DFT results

Calculations on orthorhombic NaH2PO4·2H2O (P212121) with r2SCAN yield a total (electronic + ionic) dielectric constant of 5.1.

Calculations on tetragonal ordered MgTe0.2Se0.8 (I-4m2) with r²SCAN and r²SCAN+rVV10 yield a total (electronic + ionic) dielectric constant of 6.8.

With r2SCAN, we obtain for cubic TiCoBi (F-43m) a total (electronic + ionic) dielectric constant of 32.0.

Calculations on monoclinic CsSbO2 (C2/c) with r2SCAN yield a total (electronic + ionic) dielectric constant of 9.3.

Calculations on monoclinic Sr2MnWO6 (P21/c) with r²SCAN+U and HSE06 yield a total (electronic + ionic) dielectric constant of 25.8.

With r²SCAN+U and HSE06, we obtain for monoclinic Cs2CrH4F10 (P21/c) a total (electronic + ionic) dielectric constant of 5.3.

Calculations on triclinic Ca2AlTiSi2O9F (P1) with r2SCAN yield a total (electronic + ionic) dielectric constant of 11.9.

With r2SCAN, we obtain for NaBeAs (P63/mmc) a total (electronic + ionic) dielectric constant of 10.9.

With r2SCAN, we obtain for BaSc2F8 (C2) a total (electronic + ionic) dielectric constant of 10.0.

Calculations on orthorhombic thallium lead triiodide (Cmcm) with r²SCAN and r²SCAN+rVV10 yield a total (electronic + ionic) dielectric constant of 20.5. Experiment gives it a static permittivity of 35 (CaIrO3 type, single crystal).

Calculations on alpha-Ce(SO4)2·4H2O with r²SCAN and r²SCAN+rVV10 yield a total (electronic + ionic) dielectric constant of 11.0.

With r2SCAN, we obtain for trigonal Ba2(CN2)F2 (P-3m1) a total (electronic + ionic) dielectric constant of 7.8.

With r²SCAN and r²SCAN+rVV10, we obtain for tetragonal La2Hf2O5Te2 (I4/mmm) a total (electronic + ionic) dielectric constant of 15.8.

Calculations on triclinic ZnSc2VO6 (P1) with r²SCAN+U and HSE06 yield a total (electronic + ionic) dielectric constant of 21.7.

With r2SCAN, we obtain for rhombohedral Cu3NbSe3S (R3m) a total (electronic + ionic) dielectric constant of 7.0.

Calculations on tetragonal bismuth copper selenium oxide (P4/nmm) with r2SCAN yield a total (electronic + ionic) dielectric constant of 104.0.

With r²SCAN and r²SCAN+rVV10, we obtain for rhombohedral Bi2MgTe4 (R-3m) a total (electronic + ionic) dielectric constant of 40.8.

With r2SCAN, we obtain for monoclinic strontium thiocyanate (C2/c) a total (electronic + ionic) dielectric constant of 6.4.

Calculations on Mg4ZnSe5 (R3m) with r²SCAN and r²SCAN+rVV10 yield a total (electronic + ionic) dielectric constant of 7.2.

With r²SCAN and HSE06, we obtain for Er2Cu2O5 (Pna21) a total (electronic + ionic) dielectric constant of 12.1.

Calculations on tetragonal MgAl2SiN4 (I-42m) with r2SCAN yield a total (electronic + ionic) dielectric constant of 8.1.

With r²SCAN+U and HSE06, we obtain for tetragonal CuMg14NiO16 (P4/mmm) a total (electronic + ionic) dielectric constant of 10.0.

Calculations on K3MoO3(PO4) (C2/m) with r2SCAN yield a total (electronic + ionic) dielectric constant of 7.6.

Calculations on monoclinic SrGeS2 (Pm) with r2SCAN yield a total (electronic + ionic) dielectric constant of 22.8.